First-principles data

## TiN(100) (bare) versus OH-terminated a-SiO2 at 4.1 per nm², initial uptake of MoOCl4 after the inhibitor aniline (100 Pa; a layer with a one-molecule gap in each cell wherever it stays), at 10 Pa precursor
transition-state theory on rev-vdW-DF2//r2SCAN+rVV10 (no better than guessing on published processes) results
remark: this method missed its lab check on sticking probabilities; first steps on ideal surfaces, not a film's selectivity; one patch of a glass that a learned potential made; the slab has a lower form; this approach missed its lab check on selectivity; uptake on TiN(100) may be too high
log10 of the uptake rate on TiN(100) over that on SiO2 (250 °C): 2.3
log10 of the uptake rate on TiN(100) over that on SiO2 (400 °C): 2.9
log10 of the uptake rate on TiN(100) over that on SiO2 (550 °C): 3.2